First-principles data

GaP, Mg_Ga–Mg_Ga complex, charge -1, spin 1/2, about C2v symmetry, nucleus: P with 4 Ga at 2.35 to 2.37 Å, 3.76 Å from the atom with the most spin, mean of 4 alike | HSE06 (remark: probably depends on the cell's size; the isotropic part lacks core polarization) | ³¹P Fermi contact hyperfine constant 6.13 MHz | ³¹P anisotropic hyperfine coupling constant b (A∥ = a + 2b) 10.7 MHz
Mo/o-Hf0.5Zr0.5O2/Mo stack in short circuit ((001)-oriented Pca2_1 film, (110)-oriented metal), 8 cation layers thick, ordered alloy, bcc Mo strained to match the film, abrupt single-domain model, polarization referenced to cubic fluorite, top interface with all outermost cations replaced by Sc and 1/2 O removed per outermost cation, polarization pointing toward that interface | r²SCAN+rVV10 (remark: not checked against measurements; the film became distorted at an interface) | Pz(mid-film structure) − Pz(cubic fluorite) at zero field 47.2 μC cm⁻² | electric flux density D at mid-thickness of the film 45.4 μC cm⁻² | out-of-plane lattice strain in the center of the film relative to bulk under the same in-plane strain 0.2 % | mean out-of-plane polar cation–anion off-centring in the bulk material 0.29 Å
a shorted capacitor of wurtzite Al0.67Sc0.33N (0001) between Pt(111) electrodes, 8 cation planes thick, ordered alloy with zigzag chains of the rarer cation, fcc Pt strained to fit the film, abrupt single-domain model, with Ti in place of the metal of the electrode's first plane at its top interface, polarized away from the top interface | TASK on r²SCAN+rVV10 geometries (remark: not checked against measurements; an electrode reconstructed) | ΔΦBn at the top interface vs. the unmodified interface -1.63 eV
wurtzite BeO in #186, B_Be, μ_tot(q = 0) = 1 μB, μ_tot(q = -1) = 0 μB | HISS (remark: one charge is never the lowest (negative U)) | mass-weighted atomic displacement between the relaxed 0 and -1 charge states 1.58 amu^½ Å | maximum atomic displacement between charge states 0 and -1 0.27 Å
HfO2 in #29, Ti_Hf–N_O complex, charge 0, spin 1/2, on the O site with 3 Hf at a mean 2.10 Å, about C1 symmetry, nucleus: Hf with 6 O at 2.02 to 2.26 Å and 1 N at 2.26 Å, 2.26 Å from the atom with the most spin | DD-PBE0 on HSE06 geometries (remark: hardly checked against measurements for such a metal; this charge is never the stable one; the electron may be partly the host's own; the isotropic part lacks core polarization) | ¹⁷⁷Hf isotropic hyperfine parameter a_iso -14.4 MHz | ¹⁷⁷Hf anisotropic hyperfine parameter b (A∥ = a + 2b) -0.49 MHz
GaAs, Vac_As–Zn_Ga complex, charge +1, spin 1/2, about Cs symmetry, nucleus: Ga with 4 As at 2.45 to 2.47 Å, 4.04 Å from the atom with the most spin | HSE06 (remark: this charge is never the stable one; the isotropic part lacks core polarization) | ⁶⁹Ga isotropic hyperfine coupling 62.8 MHz | anisotropic part (A∥ − a_iso)/2 of the ⁶⁹Ga hyperfine interaction 4.62 MHz
a-In–Ga–Zn–O with cation ratio In:Ga:Zn = 3:1:1, O atom (bonded to 3 In and 1 Ga at 1.89 to 2.40 Å), defect-free, melt-quenched sample 6 | r²SCAN with semicore states (remark: such values missed their lab check; a learned potential made the glass) | oxygen-17 quadrupolar coupling C_Q -3.15 MHz
Zn4SeS3 in P-43m, N on S's site, an ordered alloy | DD-RSH-CAM | nearest-neighbour distance dNN of N (neighbour: S), charge +3 1.68 Å | N dopant offset from the lattice site at q = +3 0.94 Å | nearest-neighbour distance dNN of N (neighbour: S), charge +2 1.66 Å | N dopant offset from the lattice site at q = +2 1.20 Å | nearest-neighbour distance dNN of N (neighbour: Se), charge +1 1.97 Å | N dopant offset from the lattice site at q = +1 1.10 Å
AlN(10-10), outermost Al atoms each bonded to one NH2, outermost N atoms each bonded to one H, reaction N-H* + AlHMe2 → N-AlMe2* + H2 (first ligand exchange), in-plane supercell area 0.93 nm² | ωB97M-V//r²SCAN+rVV10 (remark: not checked against measurements) | adsorption energy of the reactant before it reacts (negative values mean binding) -1.71 eV | ΔE_rxn from the separated reactants to the separated products -2.02 eV | ΔE_rxn from the separated reactants to the separated products, at the most favourable site found -2.36 eV | energy of reaction from isolated reactants to adsorbed products, before any product desorbs -0.95 eV
diamond cubic Si in Fd-3m, S on Si's site next to interstitial N, in its lowest form at each charge | DD-r²SCAN | minimum principal component of the elastic dipole tensor, charge state +1, Fermi level at the valence band maximum (positive for expansion) -0.9 eV | intermediate principal value of the force dipole tensor (elastic dipole, positive for dilation of the crystal) in the +1 charge state, EF at the valence band top 1.2 eV | largest elastic dipole eigenvalue at charge +1, Fermi energy at the valence-band maximum (positive if the lattice expands) 19.3 eV
As on Ga's site with added H near the interface of Al2O3 on As-terminated In0.5Ga0.5As(001), 2.3 Å into the In0.5Ga0.5As from its upper (001) interface with Al2O3, arsenic-terminated (interface 1) | HISS (remark: one site in one model; not checked against measurements) | H binding energy at fixed charge state q = +1 (free-atom reference, positive = bound) 2.57 eV | H binding energy at fixed charge state q = 0 (free-atom reference, positive = bound) 1.81 eV | H binding energy at fixed charge state q = -1 (free-atom reference, positive = bound) 2.65 eV | binding energy relative to an isolated H atom (positive if bound) with the Fermi level at the valence band maximum of In0.5Ga0.5As 2.42 eV | energy released on binding a free H atom with the Fermi level in the middle of the In0.5Ga0.5As band gap 2.57 eV | BE w.r.t. free H atom (positive = bound, EF at In0.5Ga0.5As CB edge) 2.16 eV
the reaction AlH(CH3)2* → AlH(CH3)* + CH3* on Al-terminated Al3Ta(110) precovered with 17.2 Al per nm², 1.4 nm² cell | rev-vdW-DF2 (remark: this method puts whole depositions too far uphill; the surface itself rearranges) | ΔE_rxn (species adsorbed separately) 0.19 eV
Mo3Al in Pm-3n, Cr3Si-type structure | r²SCAN | cell length a 4.946 Å [experiment: a = 4.95 Å (A15)]
MeCpH adsorbed on Si-terminated ZrSi2(021) (axes c < a < b), MeCpH: 1-methylcyclopentadiene | detailed balance with unit sticking on rev-vdW-DF2 (remark: this method missed its lab check on binding energies) | lg(k_des/s⁻¹) at T = 200 °C 3.3 | lg(k_des/s⁻¹) at T = 300 °C 6.0 | lg(k_des/s⁻¹) at T = 400 °C 7.8
Zn2SnO4 (P4122) doped with Ti on 3.12% of the Zn sites (7.7×10²⁰ cm⁻³), neutral dopant in a periodic supercell, site coordinated by 6 O, undoped r2SCAN lattice parameters, without SOC | TASK on r²SCAN geometries (remark: not checked against measurements) | band-center energy of the second-lowest Ti d level in the minority-spin conduction band, referenced to the VBM 5.84 eV | E_bottom of the second-lowest minority-spin Ti d level in the CB measured from the VBM 5.68 eV | top of the second-lowest minority-channel Ti d-like state in the conduction band above the VB edge 6.18 eV | filling of the second-lowest minority-spin Ti d level in the conduction band 0.0 % | Ti weight of the second-lowest minority-spin Ti d state in the conduction band 43 %
reaction 10 Ti(CH3)Cl3(g) + 2 SiHCl3(g) + 4 H2(g) -> TiSi2(s) + 9 TiCl4(g) + 10 CH4(g), per formula unit of TiSi2 | CCSD(T) with measured sublimation enthalpies and rev-vdW-DF2's formation energy of the solid | enthalpy of reaction at 298 K -9.50 eV
beta-Ga2O3 in C2/m, #12, gallium-site technetium, charge +3, spin 1/2, on the Ga site with 4 O at a mean 1.84 Å, about Cs symmetry, nucleus: Ga with 4 O at 1.81 to 1.97 Å, 3.16 Å from the atom with the most spin, mean of 2 alike | r²SCAN on HSE06 geometries | ⁶⁹Ga quadrupole coupling constant 52.7 MHz | local spin population from Voronoi analysis 0.007 electrons
hexagonal La2O3, Sn_La, charge 0, spin 1/2, about C3v symmetry, nucleus: La with 7 O at 2.35 to 2.71 Å, 3.63 Å from the atom with the most spin, mean of 3 alike | HSE06 (remark: this charge is never the stable one; the isotropic part lacks core polarization) | isotropic HFCC for lanthanum-139 9.88 MHz | anisotropic HF constant b of ¹³⁹La (defined by A∥ = a + 2b) 0.59 MHz
Ti-doped 4H-SiC (P6₃mc, 3.0×10²¹ cm⁻³, 6.25% of C sites substituted), periodic supercell, dopant charge state q = 0, k site next to 4 Si, undoped r2SCAN cell parameters, site point group Cs, SOC not included | r²SCAN (remark: not checked against measurements; the structure may be peculiar to so small a cell) | calculated ⟨EIB⟩ − EV of the lowest gap impurity band 0.85 eV | calculated minimum energy of the lowest impurity band in the band gap, measured from the valence band maximum 0.44 eV | calculated upper edge of the lowest in-gap impurity band above the VBM 1.15 eV | lowest in-gap IB filling 100 % | percentage of the lowest impurity band in the gap residing on Ti 36 % | titanium-neighbour weight of the lowest impurity band in the gap 33 %
a-SiO2 with F (reconstructed), one impact of a neutral 25 eV H atom, normal incidence, impact parameters 0.56 Å to F (1.4 Å deep) and 0.92 Å to Si (2.3 Å deep), slab at 0 K, depth measured from the topmost host atom, positive inward | r²SCAN molecular dynamics (remark: one trajectory, not a mean; a learned potential made the glass) | slab kinetic energy at 68.4 fs 6.84 eV
anatase-type TiO2 with a clean exposed (101) plane, ordered monolayer of the carboxylic acid C12H25NO2 (R-COOH → RCOO* + H*, R = 11-aminoundecyl, H* on a surface anion) | optB88-vdW on rev-vdW-DF2 geometries (remark: this kind of calculation missed its lab check) | packing density with the lowest energy per molecule among 2.58, 3.45 and 5.17 5.17 molecules/nm²
amorphous In-Ga oxide (In:Ga = 3:1), O atom (bonded to 3 In and 1 Ga at 2.00 to 2.26 Å), defect-free, quenched sample 5 | LAK on r²SCAN geometries (remark: such values missed their lab check; a learned potential made the glass) | oxygen-17 quadrupolar coupling C_Q -1.02 MHz
bare Mo(110) surface, C atom (bonded to 3 H and C; one of 2 alike) of intact adsorbed SiH3(NEt2), coverage 0.89 × 10¹⁴ cm⁻² | r²SCAN ΔSCF on r²SCAN+rVV10 geometries (remark: its lab check passed, but had no case like this; at best metastable, as a reacted form is lower; the hole is probably overscreened in this small cell; a charge-transfer final state, so the main line may lie higher) | C 1s core-level binding energy (CLBE, Fermi-level reference, aligned to one measured peak) 285.30 eV
bare Ta(110) surface, Si atom (bonded to 4 Ta of the surface) of reacted Si2Cl6 (split into ClSi (on Ta), 5 × Cl (on Ta) and Si (on Ta)), coverage 0.81 × 10¹⁴ cm⁻² | RPBE ΔSCF on r²SCAN+rVV10 geometries (remark: its lab check passed, but had no case like this; other products may be lower) | Si 2p3/2 core-level binding energy (CLBE, Fermi-level reference, aligned to one measured peak) 97.92 eV
α-AlF3(01-12) at the hexacoordinated surface site, reaction Al* + F* + Htfac(g) → Al(tfac)* + HF(g) (tfac = trifluoroacetylacetonate) at a top Al atom (originally bonded to 6 F), 1.92 nm² slab cell | r²SCAN+rVV10 (remark: not checked against measurements) | reaction energy of the ligand's uptake -1.47 eV
a Ga vacancy near the interface of pseudomorphic Al0.5Ga0.5N on GaN(0001), 4.1 Å into the Al0.5Ga0.5N from interface 1, the Ga face, (0001), of GaN against Al0.5Ga0.5N, at a site bonded to 4 N | r²SCAN (remark: one site in one model; one charge is only metastable; the defect moves or rebonds away from this site; the same calculation in HSE06 missed its lab check) | trap energy ET − EV for the +3/0 transition, with respect to the GaN valence band -0.08 eV
a-In–Ga–Zn–O with cation ratio In:Ga:Zn = 5:1:6, Zn atom (bonded to 5 O; 3.66 Å from the defect) at an O vacancy holding one H (charge +1; as H on metal; the missing O was bonded to 2 In and 2 Zn; nearest metals In at 1.8 Å, In at 2.1 Å, Zn at 2.4 Å, Zn at 2.7 Å and Zn at 2.9 Å) | r²SCAN (remark: such values missed their lab check; a learned potential made the glass; includes a lasting rearrangement of the glass) | ⁶⁷Zn C_Q -12.4 MHz | EFG asymmetry parameter η 0.79
Ir(111), with a quarter layer of O in fcc hollows (2×2), Cl atom (bonded to Ge, and to Ir of the surface) of intact adsorbed GeCl4, coverage 0.98 per nm² | r²SCAN on r²SCAN+rVV10 geometries (remark: at best metastable, as a reacted form is lower) | net Bader charge of the chlorine atom in the ground state -0.42 e | Bader charge on core-ionised Cl, counting the hole's positive charge 0.03 e | ΔN_Bader of the adsorbate (core-hole state minus ground state, overestimates charge transfer) 0.64
β-Si3N4(0001) (NH2: 6.0 nm⁻², NH: 6.0 nm⁻²), band of the wag of NH2 bonded to two Si (one mode per cell) at the reacting site before the step N-MoF5* + NH3 → N-MoF4(NH2)* + HF (earlier: MoF6 binds at N-H and loses F as HF; one surface proton had also moved), 1.5 nm² per periodic cell | rev-vdW-DF2 (remark: not checked against measurements) | IR band intensity per simulation cell (electric field along the surface normal) 14 km/mol
a-In–Ga–Zn–O with cation ratio In:Ga:Zn = 3:2:1, In atom (bonded to 5 O; to 6 O without the defect; 2.28 Å from the defect) at an O vacancy (charge +2; the missing O was bonded to 3 In; nearest metals In at 2.0 Å, In at 2.3 Å, In at 2.4 Å, Ga at 3.1 Å and Ga at 3.4 Å) | r²SCAN (remark: such values missed their lab check, which had only other elements; a learned potential made the glass) | ¹¹⁵In nuclear quadrupole coupling constant (C_Q) -191 MHz | EFG asymmetry parameter η 0.82
gaseous Ti(O)H, name: hydridooxotitanium | binary-encounter-Bethe (BEB) theory on Hartree-Fock orbitals with an ωB97M-V threshold (remark: not checked against measurements; its ionization threshold is unsure) | kiz (Maxwellian, Te = 2 eV) 2.6e-16 m³/s | kiz (Maxwellian, Te = 3 eV) 1.9e-15 m³/s | kiz (Maxwellian, Te = 5 eV) 1.1e-14 m³/s | kiz (Maxwellian, Te = 10 eV) 4.9e-14 m³/s
H-covered Si(001)-2×1, strained by +1.5% in its plane, neutral N atom on Si's site, in-plane supercell area 2.44 nm² | HSE06-D3(BJ)//r²SCAN+rVV10 (remark: r2SCAN+rVV10 missed its lab check; includes a rearrangement of the surface) | E_seg, 9th → 3rd layer, between dimer rows (negative if favorable) 0.30 eV | ΔE_seg (L9 → L3, sub-dimer-row site), <0 favourable -0.58 eV | ΔE(9→4) between dimer rows, negative when favorable 0.24 eV | ΔE(9→4) under a dimer row, negative when favorable -0.30 eV | E_seg(9→6), negative = favourable 0.00 eV